C15 TaCo2, Sb at the Co position, 1 in every 16 substituted
functional: DFT-PBEsol
density of states within about 0.4 eV of the Fermi level: 1.313 states/eV per atom
net spin moment of the cell: 0.001 μB
largest spin moment on one atom: 0.000 μB

Mg15Si (P-6m2), neutral Mg vacancy (site 5 of 5), 48-atom cell, Si-rich
functional: DFT (LDA)
remark: doubtful: it includes the strain energy of another functional's geometry
formation energy: 0.71 eV

In2BiSbO4 (P2/m, #10)
functional: HSEsol
remark: doubtful: it includes the strain energy of another functional's geometry
energy of mixing from InBiO2 and InSbO2 in the R-3m structure: -4.304 meV/atom

Ir3Si (I4/mcm, #140), In at the Ir position (13-fold site), 1 in every 24 substituted
functional: hybrid DFT (HSE06)
remark: doubtful: it includes the strain energy of another functional's geometry
substitution energy: 1.36 eV

In4Se3S (Pm), sheet, 1 layer
functional: r2SCAN+D3(BJ)
cleavage energy: 0.25 J/m2

LaNi2BiSb(100) (P4/nmm, #129), 6.8 Å thick
functional: DFT-PBEsol
surface energy: 0.96 J/m2

ordered SrSn0.75Si0.25 (Pmm2, #25)
functional: DFT-PBEsol
density of states within about 0.4 eV of the Fermi level: 0.472 states/eV per atom

CdHg4STe4(100) (Imm2, #44), 4.5 Å thick
functional: DFT-PBEsol
electron affinity: 3.74 eV

Hf5TaC6(010) (C2/m, #12), 14.6 Å thick
functional: hybrid DFT (HSE06)
theoretical band gap: 0.00 eV

Y6GaSn2 (P-62m, #189), neutral Ga antisite on the Sn site, 27-site supercell, all Δμ = 0 relative to the elemental phases
functional: DFT-PBEsol
formation energy: 0.77 eV

Ag2Si4Bi5As (P1, #1)
functional: DFT-PBEsol
energy of mixing from AgSi2As3 and AgSi2Bi3 in the Cc structure: 10.54 meV/atom

ordered CdSe0.125Te0.875 (R3m, #160), Cl at the Te position (site 5 of 7), 14.3% Cl doping
functional: r2SCAN+D4
remark: doubtful
net spin moment of the cell: 0.111 μB
largest spin moment on one atom: 0.035 μB

Y5ScN6(010) (C2/m, #12), 5.1 Å thick
functional: DFT (r2SCAN)
remark: doubtful
work function: 2.71 eV

Ba2SrAl2As4 (C2/m), (010) surface, 6.2 Å film
functional: DFT-PBEsol
ionization potential: 3.30 eV

Sb2Te3 (antimony telluride), two-dimensional crystal
functional: DFT (r2SCAN)
ionization potential: 5.11 eV

K2Pd3Se4 (Fddd, #70), neutral He interstitial defect, 36-site supercell, all Δμ = 0 relative to the elemental phases
functional: hybrid DFT (HSE06)
remark: doubtful: it includes the strain energy of another functional's geometry
formation energy: 0.44 eV

scheelite-type calcium tungstate
functional: hybrid DFT (HSE06)
theoretical widest gap near the Fermi level: 5.704 eV
theoretical gap between filled and empty levels: 5.704 eV

SrHgO2 (R-3m, #166), Ag at the Hg position, 1 in every 7 substituted
functional: hybrid DFT (HSE06)
theoretical widest gap near the Fermi level: 2.496 eV
theoretical gap between filled and empty levels: 1.361 eV
net spin moment of the cell: 1 μB
largest spin moment on one atom: 0.339 μB

MnFe2Co(11-20) (P-6m2, #187), 4.9 Å thick
functional: HISS
density of states within about 0.2 eV of the Fermi level: 0.184 states/eV per atom
spin polarisation near the Fermi level: 47.86 %
largest spin moment on one atom: 4.230 μB

MnMoP2(11-20) (P6_3/mmc, #194), 6.4 Å thick
functional: DFT-PBEsol
density of states within about 0.2 eV of the Fermi level: 0.964 states/eV per atom
spin polarisation near the Fermi level: 4.38 %
largest spin moment on one atom: 1.216 μB

Co4RhNiAl6 (Imm2)
functional: hybrid DFT (HSE06)
theoretical band gap: 0.00 eV

Mg3Y2Au4 (P-3m1)
functional: DFT-PBEsol
remark: without LO-TO splitting
highest zone-center phonon: 248 cm-1

Ga2Si2O7 (C2/m, #12), Pb at the Ga position, 1 in every 8 substituted
functional: DD-r2SCANH
theoretical widest gap near the Fermi level: 3.039 eV
theoretical gap between filled and empty levels: 2.573 eV
net spin moment of the cell: 1 μB
largest spin moment on one atom: 0.240 μB

monoclinic indium niobate, Cr at the In position, 1 in every 4 substituted
functional: DFT-PBEsol
net spin moment of the cell: 3 μB
largest spin moment on one atom: 2.483 μB